compound & system & functional & remark & result \\
\hline
amorphous Si$_{40}$C$_{44}$H$_{60}$ (SiC:H, [H] = 42 at.%) & reaction Si-CH3 + H2 → Si-H + CH4 of one molecule with one Si-CH3 bond, at one 1.86 Å bond picked as typical, with the attacked Si bonded to 4 C, and the leaving C to 3 H and 1 Si at angles of 107°, 113° and 114° to the bond, in the product & r2SCAN+rVV10 & the glass is a bond-switching model & QTAIM charge of the attacked Si center 2.70 e; net Bader charge on the reacting molecule's attacking H -0.65 e \\
a-SiCN:H (39 at.% H, Si$_{36}$N$_{22}$C$_{28}$H$_{54}$) & reaction Si-CH3 + CH3OH → Si-OCH3 + CH4 of one molecule with one Si-CH3 bond, in the cleavage product of one 1.87 Å bond selected for a low-lying TS, attacked Si originally coordinated to 2 N and 2 C, departing C to 3 H and 1 Si at 109°, 110° and 114° relative to that bond & r2SCAN+rVV10 & the glass is a bond-switching model & QTAIM charge of the attacked Si center 3.02 e; Bader charge of the oxygen from the molecule -1.39 e \\
carbon-doped oxide (SiCOH) with two CH3 for every three Si (amorphous Si$_{27}$C$_{18}$O$_{45}$H$_{54}$ model) & reaction Si-O + H2O → Si-OH + H-O of one molecule with one Si-O bond, in the reaction product, for a 1.62 Å bond chosen as representative, where the Si under attack was bound to 3 O and 1 C and the departing O to 2 Si at 150° to the bond & r2SCAN+rVV10 & the glass is a bond-switching model & QTAIM charge of the attacked Si center 3.15 e; AIM charge on the departing oxygen atom -1.50 e; Bader charge of the oxygen from the molecule -1.47 e; Bader charge on the transferred H atom 0.69 e \\
low-density amorphous SiO$_{2}$ & reaction Si-O + H2O → Si-OH + H-O of one molecule with one Si-O bond, precursor state, intact molecule beside a representative 1.63 Å bond in a 127° Si–O–Si bridge, target Si bound to 4 O, departing O to 2 Si & r2SCAN+rVV10 & the glass is a bond-switching model & QTAIM charge of the attacked Si center 3.26 e; AIM charge on the departing oxygen atom -1.62 e; Bader charge of the oxygen from the molecule -1.23 e; Bader charge on the transferred H atom 0.61 e \\
organosilicate glass (SiCOH) with one methyl group to three Si (modelled as Si30C10O55H30) & reaction Si-O + HCl → Si-Cl + H-O of one molecule with one Si-O bond, at one 1.63 Å bond picked for a low product, with the attacked Si bonded to 3 O and 1 C, and the leaving O to 2 Si at an angle of 151° to the bond, with the molecule beside it, before it reacts & r2SCAN+rVV10 & the glass is a bond-switching model & QTAIM charge of the attacked Si center 3.14 e; AIM charge on the departing oxygen atom -1.64 e; Bader charge of the chlorine from the molecule -0.38 e; Bader charge on the transferred H atom 0.37 e \\
amorphous SiOCN (hydrogen content 11 at.%, cell composition Si$_{40}$O$_{40}$N$_{18}$C$_{10}$H$_{14}$) & reaction Si-C + NH3 → Si-NH2 + H-C of one molecule with one Si-C bond, at one 1.86 Å bond picked as typical, with the attacked Si bonded to 2 O, 1 N and 1 C, and the leaving C to 2 H and 2 Si at angles of 109°, 110° and 112° to the bond, with the molecule beside it, before it reacts & r2SCAN+rVV10 & the glass is a bond-switching model & QTAIM charge of the attacked Si center 3.12 e; AIM charge on the departing carbon atom -1.47 e; Bader charge of the nitrogen from the molecule -1.23 e; Bader charge on the transferred H atom 0.43 e \\
Si$_{36}$F$_{8}$O$_{68}$ model of FSG (SiOF) containing 7 atom % F & reaction Si-F + HCl → Si-Cl + HF of one molecule with one Si-F bond, at one 1.58 Å bond picked for a low transition state, with the attacked Si bonded to F at 1.58, O at 1.60, O at 1.61 and O at 1.61 Å, and the leaving F to 1 Si, before the molecule comes & r2SCAN+rVV10 & the glass is a bond-switching model & QTAIM charge of the attacked Si center 3.28 e; AIM charge on the departing fluorine atom -0.85 e \\